Simulation summary

At the r²SCAN+rVV10 level, Sr3Pd3Bi4 [I-43d] shows a formation energy of -0.69 eV per atom.
According to DFT-r2SCAN, La5Sn3As [P63/mcm] has an electrons per atom (filled shells, La 5d) of 1.9, a band centre from the Fermi level (filled shells, La 5d) of -1.81 eV, an electrons per atom (filled shells, La 4f) of 0.1, a band centre from the Fermi level (filled shells, La 4f) of -1.16 eV, an electrons per atom (filled shells, Sn 5s) of 1.4 and a band centre from the Fermi level (filled shells, Sn 5s) of -6.71 eV.
According to DFT-HSE06, Rb3KMo2O8 [P-3m1] has a calculated band gap of 6.14 eV.
At the DFT-r2SCAN level, Mg8NiAg2 [C2/m] shows a mean Bader basin volume (Mg) of 8.2 Å³, a mean Bader basin volume (Ni) of 52.0 Å³ and a mean Bader basin volume (Ag) of 47.5 Å³.
According to DFT-r2SCAN, HfPt6In [P4/mmm] has a mean interband ε2 from 800 to 2500 nm of 25.
According to DFT-r2SCAN, CaNi4Ga2 [P42/mnm] has a formation energy of -0.34 eV per atom.
According to r²SCAN shifted to the HSE06 gap, sodium niobium oxide (NaNbO3) [Pmn21] has a refractive index at 589 nm (along a) of 2.27, a refractive index at 589 nm (along b) of 2.26 and a refractive index at 589 nm (along c) of 2.19.
At the r²SCAN+U level, Ca2CrTa2O8 [P-1] shows a calculated band gap of 2.24 eV.
According to DFT-r2SCAN, Y2CuAuGe2 [P3m1] has a formation energy of -0.83 eV per atom.
At the DFT-r2SCAN level, Ti5Mn3 [P4/mmm] shows a mean interband ε2 from 800 to 2500 nm of 29.
At the r²SCAN+rVV10 shifted to the HSE06 gap level, Ba4PSe2Br [P2/m] shows a refractive index at 589 nm (at 53° from c) of 2.41, a refractive index at 589 nm (along b) of 2.43 and a refractive index at 589 nm (at 34° from a) of 2.65.
According to DFT-r2SCAN, Ca2Ir3Ge5 [Ibam] has a field gradient Vzz (Ca) of 0.72 ×10²¹ V/m², a field gradient's asymmetry (Ca) of 0.25, a quadrupole coupling size (Ca) of 0.712 MHz and a highest NQR line (Ca) of 0.152 MHz.
At the r²SCAN+U shifted to the HSE06 gap level, Na5Co2O5 [C2/c] shows a refractive index at 589 nm (along c) of 1.79, a refractive index at 589 nm (along b) of 1.87 and a refractive index at 589 nm (perpendicular to the bc plane) of 1.95.
At the r²SCAN+rVV10 level, C10H16O2 [P21] shows a nearest neighbours (H–O) of 0.98 Å, a nearest neighbours (C–H) of 1.09 Å, a nearest neighbours (C–C) of 1.34 Å and a nearest neighbours (C–O) of 1.41 Å.
At the DFT-r2SCAN level, CoNi14Ir [Amm2] shows a magnetisation of 0.87 T and a spin polarisation at Fermi level of -73 %.
According to DFT-r2SCAN, Ac2Ta2O7Cl2 [C2/m] has an electron mass (along b) of 1.2 m_e, an electron mass (at 15° from the normal to the bc plane) of 11 m_e and an electron mass (at 15° from c) of 22 m_e.
According to r²SCAN+U shifted to the HSE06 gap, Mg2FeO3 [P-1] has a refractive index at long wavelengths of 1.86, an electronic permittivity of 3.46, a refractive index at 589 nm of 1.89, a birefringence at long wavelengths of 0.041, a birefringence at 589 nm of 0.049 and a Abbe number of 34. In the lab, Mg2FeO3 (phase not stated) shows a refractive index of 1.95 (at 589 nm).
According to r²SCAN+rVV10, C4H8ClN [P21/c] has an energy above hull of 250 meV/atom, a cohesive energy of 4.12 eV/atom and a density of 1.23 g/cm³.
According to r²SCAN+rVV10, AgPdTe4 [C2/m] has an elastic constant (C11) of 81.9 GPa, an elastic constant (C12) of 57.2 GPa, an elastic constant (C13) of 23.4 GPa, an elastic constant (C22) of 94.6 GPa, an elastic constant (C23) of 21.3 GPa and an elastic constant (C33) of 77.9 GPa.
According to DFT-r2SCAN, NaIr2Ga2 [P4/mbm] has a colour CIELAB (L*) of 75, a colour CIELAB (a*) of 1, a colour CIELAB (b*) of 1 and a colour CIELAB (C*) of 2.
According to r²SCAN+U shifted to the HSE06 gap, Mn3(PO4)2 [P21/c] has a refractive index at 589 nm (at 40° from a) of 1.68, a refractive index at 589 nm (along b) of 1.71 and a refractive index at 589 nm (at 40° from c) of 1.71.
According to DFT-r2SCAN, ordered CoGa0.8Al0.2 [P4/mmm] has an elastic constant (C11) of 250 GPa, an elastic constant (C12) of 150 GPa, an elastic constant (C13) of 136 GPa, an elastic constant (C33) of 318 GPa, an elastic constant (C44) of 127 GPa and an elastic constant (C66) of 137 GPa.
At the DFT-HSE06 level, C28H46Li2N4 [P-1] shows a calculated band gap of 1.20 eV.
According to r²SCAN+rVV10, SiAsSe3 [R-3] has a field gradient Vzz (As) of -7.48 ×10²¹ V/m², a field gradient's asymmetry (As) of 0.00, a quadrupole coupling size (As) of 56.3 MHz, a highest NQR line (As) of 28.1 MHz, a field gradient Vzz (Si) of -3.25 ×10²¹ V/m² and a field gradient's asymmetry (Si) of 0.00.
At the DFT-r2SCAN level, colusite Cu13CrGe3S16 shows an electrons per atom (filled shells, Cu 3d) of 9.7, a band centre from the Fermi level (filled shells, Cu 3d) of -2.26 eV, an electrons per atom (filled shells, Cr 3d) of 5.2, a band centre from the Fermi level (filled shells, Cr 3d) of -3.06 eV, an electrons per atom (filled shells, Ge 4s) of 1.2 and a band centre from the Fermi level (filled shells, Ge 4s) of -10.59 eV.
At the DFT-r2SCAN level, Ni3Sb2Te2 [C2/m] shows a plasma frequency of 4.51 eV, a rms Fermi velocity of 5.35 ×10⁵ m/s, a resistivity times mean free path of 14.0 ×10⁻¹⁶ Ω m², a lowest plasma frequency of 3.13 eV, a highest plasma frequency of 5.20 eV and a resistivity times mean free path along best axis of 10.8 ×10⁻¹⁶ Ω m².
According to r²SCAN+rVV10, Ag2PbPdBr8 [P2/m] has a plasma frequency of 1.15 eV, a rms Fermi velocity of 2.02 ×10⁵ m/s, a resistivity times mean free path of 90.0 ×10⁻¹⁶ Ω m², a lowest plasma frequency of 0.54 eV, a highest plasma frequency of 1.81 eV and a resistivity times mean free path along best axis of 41.2 ×10⁻¹⁶ Ω m².
According to r²SCAN+U, RbMnF4·H2O [C2/c] has an electron effective mass of 14.00 electron masses.
According to DFT-r2SCAN, La2Ni3RhP4 [P-4m2] has a volume of 15.8 Å³ per atom.
At the r²SCAN+rVV10 level, K3Ce3InSe8 [R-3m] shows a magnetic moment of 0.13 μB per atom.
At the DFT-r2SCAN level, HfZrPd4Zn2 [P4/mmm] shows an electrons per atom (filled shells, Hf 5d) of 3.0, a band centre from the Fermi level (filled shells, Hf 5d) of -3.00 eV, an electrons per atom (filled shells, Zr 4d) of 3.0, a band centre from the Fermi level (filled shells, Zr 4d) of -2.83 eV, an electrons per atom (filled shells, Pd 4d) of 9.3 and a band centre from the Fermi level (filled shells, Pd 4d) of -3.71 eV.
At the r²SCAN+U level, Ba3Cr2O7 [P-1] shows an elastic constant (C11) of 162 GPa, an elastic constant (C12) of 63.2 GPa, an elastic constant (C13) of 65.5 GPa, an elastic constant (C22) of 131 GPa, an elastic constant (C23) of 72.7 GPa and an elastic constant (C33) of 194 GPa.